formula  space group  system  theory  calculated widest gap near the Fermi level [eV]  calculated gap between filled and empty levels [eV]
ZrPtSe4  #12  -  r2SCAN  0.583  0.583
TiSi4C5  #82  neutral silicon on the carbon site (Si_C) (next to 3 Si and 1 Ti), 40-atom cell  DD-RSH-CAM  1.881  1.881